formula; symmetry; system; theory; remark; result
AuFeOS; Cmme; lattice parameters set to AuFeOSe values; DFT (PBE); -; "density of states within about 0.4 eV of the Fermi level 0.841 states/eV per atom; largest spin moment on one atom 3.254 μB"
titanium; R-3m; -; DFT (PBEsol); -; "density of states within about 0.4 eV of the Fermi level 1.414 states/eV per atom; energy relative to the P6/mmm structure 38.64 meV/atom"
BiGa3Ge2S8; C222; -; DFT (r2SCAN); -; density of states within about 0.4 eV of the Fermi level 0.152 states/eV per atom
Fe2Ni9Pd; Cmmm; -; TPSS; -; "density of states within about 0.4 eV of the Fermi level 0.963 states/eV per atom; spin polarisation near the Fermi level -57.24 %; largest spin moment on one atom 2.852 μB"
AgIn; C2/m; -; DFT (PBE); -; density of states within about 0.4 eV of the Fermi level 0.336 states/eV per atom
HfO8V2W; Cmmm; ferromagnetic; DFT (LDA); -; "density of states within about 0.4 eV of the Fermi level 0.558 states/eV per atom; spin polarisation near the Fermi level 48.77 %; largest spin moment on one atom 1.341 μB"
Sc5FeN6; P-3m1; -; DFT (PBEsol); doubtful; "density of states within about 0.4 eV of the Fermi level 0.310 states/eV per atom; largest spin moment on one atom 0.000 μB; spin polarisation near the Fermi level -77.34 %"
NbWO4; P21/c; at 6 GPa; SCAN; -; density of states within about 0.4 eV of the Fermi level 0.876 states/eV per atom
MoSe4Sn3Te4; P3m1; -; DFT (LDA); -; density of states within about 0.4 eV of the Fermi level 0.516 states/eV per atom
C2GePb3; C2221; -; DFT (PBEsol); -; density of states within about 0.4 eV of the Fermi level 0.133 states/eV per atom
AlC2V; P3m1; -; DFT (PBEsol); doubtful: the average over energy may be far from the value at the Fermi level itself, and can even change the other way; "density of states within about 0.4 eV of the Fermi level 0.358 states/eV per atom; spin polarisation near the Fermi level 10.09 %"
MgZn2-type CaCd2; -; -; revPBE; -; "density of states within about 0.4 eV of the Fermi level 0.514 states/eV per atom; shear modulus (Hill average) 25.81 GPa; Young's modulus (Hill average) 64.00 GPa; elastic constant C11 73.48 GPa; elastic constant C12 23.50 GPa; elastic constant C13 20.89 GPa"
O2SnTi; P-6; -; DFT (PBE); -; density of states within about 0.4 eV of the Fermi level 0.478 states/eV per atom
δ3-molybdenum mononitride; -; -1.2% biaxial strain parallel to (0001); DFT (PBE); -; "density of states within about 0.4 eV of the Fermi level 0.421 states/eV per atom; energy relative to the unstrained cell 5.948 meV/atom; mean in-plane stress, positive in tension -7.508 GPa"
FeMnRh2; P4/mmm; -; PW91; -; "density of states within about 0.4 eV of the Fermi level 0.857 states/eV per atom; largest spin moment on one atom 3.815 μB"
pyrite-type RhSe2; Pa-3; -; DFT (PBE); -; density of states within about 0.4 eV of the Fermi level 0.668 states/eV per atom